PET-MAD run on Sc2HfTiIr4 intermetallic [Pm], (001) facet finished: adsorption energy of intact CO from a machine-learned potential, with geometries optimized by the same potential = -1.93 eV